interstitial hydrogen in low-density amorphous InGaZnO4 (4.75 g/cm³), 168-atom sample no. 1 | r2SCAN + transition-state theory (remark: a learned potential made the glass; the activation energy is too high, to judge by measurements) | Ea of defect diffusion in charge state +1, 100–400 °C 1.02 eV | log10 D0 (cm²/s), q = +1, 100–400 °C -2.1